w-aluminium nitride, Be–Ti complex (Be_Al–Ti_Al), charge -1, spin 1/2, about Cs symmetry, nucleus: N with 1 Be at 1.83 Å, 2 Al at 1.85 Å and 1 Ti at 1.91 Å, 1.91 Å from the atom with the most spin
functional: HSE
principal ¹⁴N hyperfine value (smallest in size): -2.82 MHz
principal ¹⁴N hyperfine value (middle in size): -3.31 MHz
principal ¹⁴N hyperfine value (largest in size): -3.68 MHz
core-polarization part of the isotropic ¹⁴N hyperfine coupling: 1.33 MHz